Computed values

Task: estimate the r2SCAN+rVV10 result for a free-standing (110) slab of monoclinic (P21/c) HfO2 with 4 cation layers (clean surface) (remark: not checked against measurements).
Answer: cation Bader charge averaged over cation layer 1 on both sides (layer 1 = outermost) 2.57 e and cation Bader charge averaged over cation layer 2 on both sides (layer 1 = outermost) 2.62 e

Task: estimate the r2SCAN+rVV10 result for a free-standing (111) slab of monoclinic (P21/c) ZrO2 with 5 cation layers (with 1 × (3 O → 2 N) substitution on each surface per 49 Å² cell) (remark: not checked against measurements).
Answer: cation Bader charge averaged over cation layer 1 on both sides (layer 1 = outermost) 2.55 e, cation Bader charge averaged over cation layer 2 on both sides (layer 1 = outermost) 2.63 e and cation Bader charge averaged over cation layer 3 on both sides (layer 1 = outermost) 2.67 e

Task: estimate the r2SCAN+rVV10 result for a free-standing (100) slab of polar orthorhombic (Pca21) Hf0.5Zr0.5O2 with 4 cation layers (polar c axis, alternating Hf/Zr planes, 2 × (O → 2 F) per 26 Å² surface cell on each side) (remark: not checked against measurements).
Answer: mean cation Bader charge QB in cation layer 1 from the positively polarised surface 2.76 e, mean cation Bader charge QB in cation layer 2 from the positively polarised surface 2.67 e, mean cation Bader charge QB in cation layer 3 from the positively polarised surface 2.67 e and mean cation Bader charge QB in cation layer 4 from the positively polarised surface 2.76 e